When the gas-phase dissociative ionization e⁻ + Zn(nPr) → Zn + nPr⁺ (rearranged) + 2 e⁻ is calculated with CCSD(T)//ωB97X-D3(BJ) (remark: not checked against measurements), the thermodynamic energy threshold E_thr at 0 K is 7.86 eV.
When P on C's site next to interstitial O in 4H-SiC (space group P63mc) (4H polytype, charge -1, Cs symmetry, atom: the defect's O, with 3 Si as neighbours) is calculated with DFT-r2SCAN (remark: the structure may be metastable in r2SCAN), the largest wavenumber from the one-atom partial Hessian (rest of the lattice frozen) is 822 cm⁻¹, the Einstein wavenumber along the intermediate principal axis (all other atoms fixed) is 735 cm⁻¹ and the lowest principal Einstein frequency of the atom with the rest of the lattice held fixed is 528 cm⁻¹.
When L12 ScGa3 (space group Pm-3m) is calculated with RPBE + Boltzmann transport with electron-phonon scattering (remark: the same calculation in r2SCAN missed its lab check), the phonon-limited electrical resistivity at 295 K is 14.2 uOhm cm and the λ_mfp at 295 K, from ρλ/ρe-ph is 6.45 nm.
When I atom adsorbed on the Rh(111) surface is calculated with optB88-vdW//rev-vdW-DF2 (remark: the same calculation in rev-vdW-DF2 missed its lab check), the binding energy to the surface (negative if bound) is -3.31 eV and the formation energy relative to HI(g) and H₂(g) is -2.23 eV.
When an O atom (bonded to 2 In and 2 Ga; 3.74 Å from the defect) at interstitial H (charge +1; as a hydroxyl; nearest metals Zn at 2.2 Å, Zn at 2.4 Å, Zn at 2.7 Å, In at 2.7 Å and In at 2.9 Å) in InGaZnO₄ (amorphous) is calculated with DFT-r2SCAN (remark: such values missed their lab check; a learned potential made the glass), the ¹⁷O C_Q is -2.21 MHz and the ηQ is 0.88.
When the surface step RuCl(CO)₂(ads) → Ru(CO)₂(ads) + Cl(ads) on CsCl-structured RuSi(110) with mixed Ru/Si termination is calculated with r²SCAN+rVV10//rev-vdW-DF2 (remark: this method puts whole depositions too far uphill), the energy of reaction with all species adsorbed separately is 0.35 eV.
We ran rev-vdW-DF2 on the reaction Al(N(CH3)2)2(CH3)* → Al(N(CH3)2)(CH3)* + N(CH3)2* on Al-terminated Al3Ta(110) (remark: this method puts whole depositions too far uphill) and found that its energy of reaction with all species adsorbed separately is 0.30 eV.
We ran harmonic transition-state theory on rev-vdW-DF2 on the elementary step CCHCHCHCHC* → 2CHCHC* on the Ru(10-15) surface (remark: this method missed its lab check on barriers) and found that its log10 of the rate constant of the forward reaction in s⁻¹ at 200 °C is 5.8, its log10 of the rate constant of the forward reaction in s⁻¹ at 300 °C is 7.1, its log10 of the rate constant of the forward reaction in s⁻¹ at 400 °C is 8.0 and its log10 of the reverse rate coefficient in s⁻¹ per surface site at 300 °C, for unit coverages of the reacting species is 5.2.
When an O atom (bonded to 1 In and 3 Zn; 3.49 Å from the defect) at an O vacancy holding one H (charge +1; as H on metal; the missing O was bonded to 1 In and 4 Zn; nearest metals Zn at 1.8 Å, Zn at 2.2 Å, In at 2.2 Å, Zn at 2.6 Å and Zn at 2.7 Å) in non-crystalline In-Zn oxide of metal composition In:Zn = 1:5 is calculated with LAK on r²SCAN geometries (remark: such values missed their lab check; a learned potential made the glass), the ¹⁷O C_Q is -3.76 MHz.
When Ca on Ga's site in β-Ga2O3 (space group C2/m) (charge -1, on the Ga site with 6 O at 1.94 to 2.07 Å) is calculated with DFT-r2SCAN (remark: such values missed their lab check), the oxygen 1s initial-state core-level shift (CLS) in binding energy with respect to the pristine crystal, for the one atom with the lower value among 2 inequivalent types 2.2 Å from the center of the defect is -1.20 eV, the initial-state O 1s core-level binding energy shift relative to the pristine crystal, averaged over 2 atoms at 2.2 Å from the defect center (higher value of 2 inequivalent site types at that distance) is -1.12 eV, the oxygen 1s initial-state core-level shift (CLS) in binding energy with respect to the pristine crystal, for the one atom with the lower value among 2 inequivalent types 2.3 Å from the center of the defect is -0.89 eV, the initial-state O 1s core-level binding energy shift relative to the pristine crystal, averaged over 2 atoms at 2.3 Å from the defect center (higher value of 2 inequivalent site types at that distance) is -0.82 eV and the initial-state O 1s BE shift vs. pristine bulk (one atom, 3.2 Å from defect center) is -0.09 eV.
We ran DFT-r2SCAN on the Ir/Cl/Ir sandwich with fcc (111) leads and an Cl coverage of 12.1 atoms/nm² (listed from the bottom up, close-packed rows parallel, the two leads twinned) (remark: an idealized interface) and found that its mean Bader partial charge of Cl in the interlayer is -0.38 e and its minimum Cl–Ir separation is 2.32 Å.
We ran rev-vdW-DF2//r²SCAN+rVV10 on the reaction Mo(NtBu)2(NMe2)2 → Mo(NtBu)2(NMe2)* + NMe2* (Mo(NtBu)2(NMe2)2 = bis(tert-butylimido)bis(dimethylamido)molybdenum) at a full inhibitor layer of acetylacetone (enol) (bound by Hacac → C5H7O2* + ½ H2; 2.7 per nm²), less one molecule per cell, on clean W(110) surface (1.48 nm² cell) (remark: not checked against measurements; a product has no bond to the surface, and might desorb) and found that its energy of the adsorbed products relative to the separated reactants is -0.17 eV.
We ran RPBE//rev-vdW-DF2 on the reaction NH3* → NH2* + H* on Mo(110) precovered with 1.7 (Cp) per nm² (1.75 nm² cell) (remark: any barrier to entering the layer is left out) and found that its apparent activation barrier, referenced to the gas-phase reactant is 0.58 eV.
When Si at the Ga position paired with H at an interstitial site in CuAu-type In₀.₅Ga₀.₅As (In and Ga in alternate (001) planes (the real alloy is mostly random), charge 0, atom: As with 1 Si at 2.38 Å, 1 Ga at 2.49 Å and 2 In at 2.65 Å, 2.4 Å from the defect) is calculated with r²SCAN ΔSCF (remark: such values missed their lab check; one k-point can split like atoms by about 0.3 eV), the As 3d binding energy shift with respect to the pristine bulk is 0.21 eV, the As 3d initial-state CLS vs. defect-free bulk is 0.19 eV and the final-state relaxation contribution to the As 3d BE shift from the perfect-lattice value is 0.02 eV.
We ran r²SCAN+rVV10//rev-vdW-DF2 on CHCC* dissociation to CH* and C2* on the Si-terminated CoSi₂(111) surface at a precoverage of 8.1 O nm⁻² (1.12 nm² cell) (remark: the same calculation in rev-vdW-DF2 missed its lab check on clean surfaces' barriers; the layer has a lower arrangement that the search missed; the barrier may be too high, as the path starts above the reactants' lowest state; the surface itself rearranges; counts from the reactant's rearranged layer; the top may be too high, as its layer is in a higher form than the reactant's; the search may have missed a lower arrangement of the layer; may include a further rebuilding of the surface) and found that its change in transition-state energy from the clean surface, with both energies relative to the gas is -0.87 eV.
We ran r²SCAN+rVV10 on a gain peak (mostly the symmetric B-H stretch of BH2 bonded to two Ge) in the infrared difference spectrum (after less before, reacting groups only, field normal to the surface, 20 cm-1 line width) of the step B2H6(g) → BH3* + BH3(g) (at the two atoms of one dimer (bare Ge and bare Ge)) on otherwise H-covered Si(001)-2×1, with its top layer of Ge (2.4 nm² cell) (remark: not checked against measurements; this method's intensities are noisy on Si and Ge, and weak ones by twofold or more; the product may have lower forms) and found that its increase in IIR per cell, reported as one line of the same peak amplitude is 21 km/mol.